DFT results

mohite (dicopper tin trisulfide), +1.6% biaxial strain in (100), no Poisson relaxation by PBEsol → energy difference ΔE with respect to the unstrained lattice 5.049 meV/atom, average in-plane stress (tensile positive) 2.701 GPa
ordered PtS0.5Se1.5, sheet, +4.8% in-plane biaxial strain by PBE → energy difference ΔE with respect to the unstrained lattice 50.71 meV/atom, avg. in-plane σ_2D (tension > 0) 3.938 N/m
CoNiO2 in R-3m, rhombohedral, +2.25% biaxial strain in (0001), no Poisson relaxation by rigid-ion Morse (force field) → energy difference ΔE with respect to the unstrained lattice 5.986 meV/atom, average in-plane stress (tensile positive) 3.052 GPa
ordered Mg0.5Hg0.5S in R3m, rhombohedral, -1.6% uniaxial strain parallel to [11-20] by LDA → energy difference ΔE with respect to the unstrained lattice 0.953 meV/atom, applied uniaxial stress (σ > 0 for tension) -0.788 GPa
TlCu2Se2O10 in C2/m, monoclinic, ε_biax = +1.5% in the (001) plane by PBEsol (remark: doubtful) → energy difference ΔE with respect to the unstrained lattice 0.119 meV/atom, average in-plane stress (tensile positive) 0.585 GPa
ordered Hf0.75Zr0.25O2 in P-4m2, tetragonal, ε_biax = +3% in the (100) plane by PBEsol → energy difference ΔE with respect to the unstrained lattice 15.91 meV/atom, average in-plane stress (tensile positive) 7.367 GPa
TiSnPb2O6 in Amm2, orthorhombic, ε_biax = -0.5% in the (001) plane by PBEsol → energy difference ΔE with respect to the unstrained lattice 0.435 meV/atom, average in-plane stress (tensile positive) -0.980 GPa
hexagonal gallium phosphide, +0.8% uniaxial strain parallel to [11-20] by CHGNet 0.3.0 (machine-learned potential) → energy difference ΔE with respect to the unstrained lattice 0.166 meV/atom, applied uniaxial stress (σ > 0 for tension) 0.372 GPa
Ag3Cu3Sn2 in Pmm2, -3% biaxial strain in the (001) plane by PBEsol → energy difference ΔE with respect to the unstrained lattice 10.12 meV/atom, average in-plane stress (tensile positive) -3.343 GPa
Al3VO6 in R3, rhombohedral, ε_biax = -1% in the (0001) plane by PET-OMat-S+D3(BJ) (machine-learned potential) → energy difference ΔE with respect to the unstrained lattice 2.840 meV/atom, average in-plane stress (tensile positive) -5.119 GPa
ordered SrHf0.5Ti0.5O3 in Pmm2, orthorhombic, shear strain of +1.2% between the [001] and [010] directions by SevenNet-l3i5 (machine-learned potential) → energy difference ΔE with respect to the unstrained lattice 0.427 meV/atom, τ_shear 0.852 GPa
ordered Mo5Ge1.5Si1.5 in Fmm2, orthorhombic, -0.8% uniaxial strain parallel to [100] by MACE-MPA-0 (machine-learned potential) → energy difference ΔE with respect to the unstrained lattice 0.777 meV/atom, applied uniaxial stress (σ > 0 for tension) -2.170 GPa
molybdenum disulphide, sheet, uniaxial strain of +1% in the sheet plane, transverse to the shortest primitive vector by non-SCC DFTB+LJ (tight binding) → energy difference ΔE with respect to the unstrained lattice 1.321 meV/atom, uniaxial stress (tension positive) 1.350 N/m
CoIr in R-3m, rhombohedral, ε_biax = -0.8% in the (11-20) plane by SevenNet-l3i5 (machine-learned potential) → energy difference ΔE with respect to the unstrained lattice 2.899 meV/atom, average in-plane stress (tensile positive) -4.602 GPa
CoAu2Ag in Pmm2, +0.5% biaxial strain in the (001) plane by MACE-MPA-0 (machine-learned potential) → energy difference ΔE with respect to the unstrained lattice 0.373 meV/atom, average in-plane stress (tensile positive) 0.726 GPa
rutile GeO2 in P42/mnm, +1.5% biaxial strain in the (001) plane, other dimensions held by r2SCAN → energy difference ΔE with respect to the unstrained lattice 6.204 meV/atom, average in-plane stress (tensile positive) 7.365 GPa
MoReS4, sheet, ΔL/L_0 = +1.6% along the in-plane direction orthogonal to a shortest lattice vector, other dimensions clamped by PET-OMAD-S (machine-learned potential) → energy difference ΔE with respect to the unstrained lattice 2.162 meV/atom, uniaxial stress (tension positive) 1.574 N/m
Zn4CdMgO6 in P2/m, monoclinic, ε_biax = +1.6% in the (001) plane by MACE-MPA-0 (machine-learned potential) → energy difference ΔE with respect to the unstrained lattice 4.562 meV/atom, average in-plane stress (tensile positive) 4.143 GPa
Zr2PbBaO6 in Pmm2, orthorhombic, -2.4% uniaxial strain parallel to [100] by PET-OMat-S (machine-learned potential) → energy difference ΔE with respect to the unstrained lattice 5.567 meV/atom, applied uniaxial stress (σ > 0 for tension) -4.750 GPa
calcite-type magnesium carbonate, ε_biax = +3% in the (11-20) plane by PBE → energy difference ΔE with respect to the unstrained lattice 9.888 meV/atom, average in-plane stress (tensile positive) 5.486 GPa
Sn6AgCuAu4 in P3m1, trigonal, +0.5% uniaxial strain parallel to [0001] by PBEsol (remark: doubtful) → energy difference ΔE with respect to the unstrained lattice 0.255 meV/atom
TiBa3O5 in I4/mcm, tetragonal, ε_biax = +1% in the (110) plane by rigid-ion Morse (force field) → energy difference ΔE with respect to the unstrained lattice 1.239 meV/atom, average in-plane stress (tensile positive) 1.077 GPa
ZrGa2-type Al2Ti, +1.5% uniaxial strain parallel to [001] by PET-OMat-S (machine-learned potential) → energy difference ΔE with respect to the unstrained lattice 1.615 meV/atom, applied uniaxial stress (σ > 0 for tension) 2.150 GPa
MnCuSb in I-4m2, tetragonal, +2% biaxial strain in (100), no Poisson relaxation by MACE-MPA-0 (machine-learned potential) → energy difference ΔE with respect to the unstrained lattice 6.245 meV/atom, average in-plane stress (tensile positive) 2.553 GPa
SnZrBa2O6 in P4/mmm, tetragonal, +1% axial strain along [100] at fixed cross-section by SevenNet-l3i5+D3(BJ) (machine-learned potential) → energy difference ΔE with respect to the unstrained lattice 1.299 meV/atom, applied uniaxial stress (σ > 0 for tension) 2.749 GPa
Zn2SeTe in R3m, +1.5% biaxial strain in the (0001) plane by PET-OMat-S (machine-learned potential) → energy difference ΔE with respect to the unstrained lattice 3.686 meV/atom, average in-plane stress (tensile positive) 1.429 GPa
B19 MoIr in Pmma, -1% uniaxial strain along [010] by SevenNet-0 (machine-learned potential) → energy difference ΔE with respect to the unstrained lattice 0.929 meV/atom, applied uniaxial stress (σ > 0 for tension) -2.179 GPa
WO3 in P-421m, -1.2% biaxial strain in the (001) plane by PET-OMAD-S (machine-learned potential) → energy difference ΔE with respect to the unstrained lattice 3.435 meV/atom, average in-plane stress (tensile positive) -3.504 GPa
BiLiO2 in P4mm, tetragonal, +4.5% biaxial strain in (100), no Poisson relaxation by vdW-DF2 → energy difference ΔE with respect to the unstrained lattice 11.39 meV/atom, average in-plane stress (tensile positive) 2.389 GPa
ZrNbS2Te2, sheet, -1.2% in-plane biaxial strain by MACE-MPA-0 (machine-learned potential) → energy difference ΔE with respect to the unstrained lattice 2.498 meV/atom, avg. in-plane σ_2D (tension > 0) -0.911 N/m
Al7PAs6 in Imm2, orthorhombic, ε_biax = +0.5% in the (001) plane by GFN1-xTB (tight binding) → energy difference ΔE with respect to the unstrained lattice 0.261 meV/atom, average in-plane stress (tensile positive) 0.384 GPa
PdPtGeSi in Pm, monoclinic, +2.4% uniaxial strain parallel to [100] by PET-OMat-S (machine-learned potential) → energy difference ΔE with respect to the unstrained lattice 2.763 meV/atom, applied uniaxial stress (σ > 0 for tension) 2.221 GPa